Simulation summary

compound, symmetry, case, theory, remark, result
(001) Mg2Pd2Ga3 surface, C2/m, 6.2 Å film, MS-PBEl, -, D(E) averaged from about 0.2 eV below to about 0.2 eV above EF 0.842 states/eV per atom
Sr3Sc2O6, I4/mmm, "K dopant on a Sr site (8-fold site), 1 in 9", r²SCAN, "doubtful: the moment doesn't fit the electron count, so bands are partly filled on this k-mesh", net spin magnetic moment per cell 0.878 Bohr magnetons; max. atomic spin moment ms 0.078 Bohr magnetons
CaZn4Ge3, P4/mmm, "As dopant on a Ge site (8-fold site), 1 in 12", HSE06, -, D(E) averaged from about 0.4 eV below to about 0.4 eV above EF 0.146 states/eV per atom
TaNbV2N4, P-6m2, "Hf substituting for Ta, 1 in 4", HISS+SOC, -, D(E) averaged from about 0.4 eV below to about 0.4 eV above EF 0.200 states/eV per atom